Calculated properties

At the TASK level, a V_O–H complex near the interface of Al2O3 with In-terminated InP(001) (0.1 Å into the amorphous Al2O3 from interface 1, the upper cation-terminated (001) face of InP against Al2O3) (remark: one site in one model; shallow levels aren't counted; the passivant doesn't stay bonded at the defect; a nearby site is lower; a lower state of another sort isn't counted; includes a wider rearrangement of the stack) shows an energetically favoured charge state with EF at the top of the InP valence band of 3 e and a favored charge state under n-type-limit conditions, EF = EC of InP of -1 e.